DFT results

## Si vacancy near the interface of a SiO2 layer on 4H-SiC(1-100), in 4H-SiC, 3.8 Å from interface 2, site coordinated by 4 C
HSE06 hybrid DFT results
remark: one site in one model; the defect moves or rebonds away from this site; this method missed its lab check
isotropic C-13 hyperfine parameter of the atom with the largest spin population, charge +1: 115.3 MHz